BaSrPb$_2$Te$_4$ in P2/m | r2SCAN | formation energy per atom -1.26 eV/atom
AgCu$_3$ in C2/m | r2SCAN | shortest Ag nearest-neighbour distance 2.644 Å | longest center-to-vertex distance in the Ag coordination polyhedron 2.677 Å
Pb$_2$YNbO$_6$ in C2/m, +0.8% equibiaxial strain in (001) | PBEsol | theoretical min. direct gap 2.077 eV
Cu$_2$TiN$_2$ in P$\bar{3}$m1 | PBEsol | elastic modulus C$_{33}$ 235.2 GPa | elastic modulus C$_{44}$ 89.47 GPa | ν$_H$ 0.291 | longitudinal wave velocity of the polycrystalline aggregate 6.933 km/s | polycrystalline transverse sound velocity 3.762 km/s | θ$_D$ from elastic constants 582.0 K